Simulation summary

Task: estimate the GW (G₀W₀@r2SCAN) result for rhombohedral BiAlO3 [R3c].
Answer: calculated band-gap energy 4.41 eV

Q: What does HSE06 give for CsNa2Cd2Cl7 [No. 139]?
A: The calculated band-gap energy is 3.81 eV.

Q: What does HSE06 give for Pr2TeS2 [No. 164] (remark: 4f levels left out)?
A: The calculated band-gap energy is 2.39 eV.

Q: What does r2SCAN give for Ca5PdAu4 [No. 123]?
A: The calculated band-gap energy is 0.00 eV.

Q: What does HSE06 give for K2Hg2IrO6 [C2/m]?
A: The calculated band-gap energy is 2.08 eV.

Task: estimate the HSE06 result for RbNa2As [No. 59].
Answer: calculated band-gap energy 0.62 eV

Q: What does HSE06 give for NiMn2Ti3(PO4)6 [No. 146]?
A: The calculated band-gap energy is 3.57 eV.

Q: What does HSE06 give for K2RuBr2Cl4 [No. 69]?
A: The calculated band-gap energy is 1.68 eV.

Q: What does HSE06 give for C6H12CaO12Zn [No. 15]?
A: The calculated band-gap energy is 6.14 eV.

Task: estimate the GW (G₀W₀@r2SCAN) result for Sr3GeN3 [No. 148].
Answer: calculated band-gap energy 0.94 eV

Q: What does HSE06 give for CoRuGaGe [F-43m]?
A: The calculated band-gap energy is 0.00 eV.

Q: What does HSE06 give for C8H8Cl2O4S [No. 2]?
A: The calculated band-gap energy is 4.33 eV.

Task: estimate the HSE06 result for Cs2LiPaSe4 [No. 10].
Answer: calculated band-gap energy 2.24 eV

Task: estimate the HSE06 result for NiPdAuIn [No. 47].
Answer: calculated band-gap energy 0.00 eV

Q: What does HSE06 give for silicon(IV) sulfide [No. 14]?
A: The calculated band-gap energy is 4.28 eV.

Q: What does r2SCAN give for Mg14MnCu [No. 187]?
A: The calculated band-gap energy is 0.00 eV.

Task: estimate the HSE06 result for Ba3In2(PO4)4 [P21/c].
Answer: calculated band-gap energy 5.89 eV

Q: What does HSE06 give for C13H14OS [No. 2]?
A: The calculated band-gap energy is 2.88 eV.

Q: What does r2SCAN give for Na2Ba6Si4O15 [No. 14]?
A: The calculated band-gap energy is 4.94 eV.

Task: estimate the HSE06 result for CuC8H16S4Br [No. 79].
Answer: calculated band-gap energy 3.89 eV

Task: estimate the HSE06 result for PdGeSeS2 [No. 12].
Answer: calculated band-gap energy 2.04 eV

Task: estimate the HSE06 result for CdThBr6 [No. 148].
Answer: calculated band-gap energy 4.10 eV

Q: What does HSE06 give for SrTa4S8 [No. 12]?
A: The calculated band-gap energy is 0.28 eV.

Q: What does r2SCAN+rVV10 give for RbOsHBr6 [No. 1]?
A: The calculated band-gap energy is 0.51 eV.

Q: What does GW (G₀W₀@r2SCAN) give for MgBeO2 [No. 33]?
A: The calculated band-gap energy is 8.09 eV.

Task: estimate the HSE06 result for Tl2PbIn2Br6 [No. 12].
Answer: calculated band-gap energy 2.49 eV

Task: estimate the r2SCAN+rVV10 result for Li4Y3NpTe8 [No. 166].
Answer: calculated band-gap energy 0.72 eV

Q: What does HSE06 give for Rb2Y2PuS6 [No. 12]?
A: The calculated band-gap energy is 2.18 eV.

Task: estimate the HSE06 result for silver(I) hexafluoroarsenate [No. 148].
Answer: calculated band-gap energy 4.49 eV

Q: What does HSE06 give for Li2Cu2NpTe4 [No. 12]?
A: The calculated band-gap energy is 0.00 eV.

Q: What does HSE06 give for BaCu2O2 [No. 141]?
A: The calculated band-gap energy is 2.58 eV.

Task: estimate the HSE06 result for Cs2SrHgCl6 [No. 225].
Answer: calculated band-gap energy 4.17 eV